First-principles data

TlOs(SO4)2 (C2/m), 189Os Mössbauer spectrum; r²SCAN; signed quadrupole coupling constant (QCC) of Os: -19.76 mm/s; Vzz at the Os nucleus: -27.7 ×10²¹ V/m²; quadrupole asymmetry parameter for osmium: 0.86
Ba2Ag3AuBi4 (P-4m2); r²SCAN+rVV10; size of the Au NMR quadrupolar coupling CQ: 31.3 MHz; position of the highest-frequency peak in the gold NQR spectrum: 15.7 MHz
CuAuTe2Se2 (P2/c), 197Au Mössbauer spectrum; r²SCAN; electric quadrupole splitting at the gold nucleus: 2.33 mm/s; Vzz at the Au nucleus: 21.7 ×10²¹ V/m²; quadrupole asymmetry parameter for gold: 0.30
ZnPtIrO6 (P-31c); r²SCAN; magnetic moment per atom: 0.00 Bohr magnetons per atom
Y3BiO3 (C2/m), substitutional C on the Bi site (CBi), in the growth that favours it most; r²SCAN with HSE06 band edges (remark: further charges may be stable); midgap formation energy: 0.02 eV
CdCrF6 (R-3); r²SCAN + spin-orbit coupling; MAE density: -0.53 MJ/m³; E_MCA: -0.36 meV per magnetic atom
Na3Cr(PO4)2 (C2/m); r²SCAN + spin-orbit coupling; local orbital moment on Cr with [−0.24 0.08 1] as the spin quantisation axis: -0.026 μB; local orbital moment on Cr with [1 −0.84 0.41] as the spin quantisation axis: -0.026 μB
V6PtAl5 (Immm); r²SCAN; hull distance: 21 meV atom⁻¹
YCo4Al (P-6m2); r²SCAN + spin-orbit coupling; yttrium orbital moment m_orb for S ∥ c: -0.025 μB; aluminum orbital moment m_orb for S ∥ c: -0.001 μB; μ_orb of Y (spins ∥ a): -0.019 μB; μ_orb of Al (spins ∥ a): -0.002 μB
CsGaNpBr6 (P312); r²SCAN+rVV10 shifted to the HSE06 gap; direct absorption coefficient at 589 nm: 14 per μm
RbLi4Ag3F12 (Im-3); r²SCAN; spin-wave stiffness constant D: 13 meV Å²; exchange stiffness: 0.04 pJ/m
K(O2)4 (P1); r²SCAN+rVV10 shifted to the HSE06 gap; index of refraction n for 589 nm light: 1.03
Sr4Sn4O11 (P1); r²SCAN + spin-orbit coupling; Seebeck coefficient along the maximum-conductivity direction at zero doping and T = 900 K: -8 uV/K
InS (indium monosulfide) (Pnnm), substitutional Cl on the S site (ClS); r²SCAN with HSE06 band edges; ε(+/−) − Ev: 2.03 eV; Ec − ε(+/−): 0.17 eV
Bi4In2S9 (P-3c1), S interstitial (S(i)); r²SCAN+rVV10 with HSE06 band edges (remark: further charges may be stable); ε(0/2−) − Ev: 0.69 eV; Ec − ε(0/2−): 0.56 eV
SrPt2Ge (Pnma); r²SCAN; quadrupole asymmetry parameter for germanium: 0.08